Crystal & Symmetry & Case & Method & Result \\
\hline
MoVO$_{5}$ & Amm2, orthorhombic & at the lattice parameters of NbMoO$_{5}$ & vdW-DF-C09 & net magnetic moment μ 0.09 μB per atom \\
AgWK$_{2}$I$_{6}$ & Fm$\bar{3}$m, cubic & - & PBE & calculated electronic band gap 0.00 eV \\